First-principles data

With r2SCAN, we obtain for AuLi2 [Pnma] (remark: doubtful) a cell volume per atom of 15.0 Å³ per atom.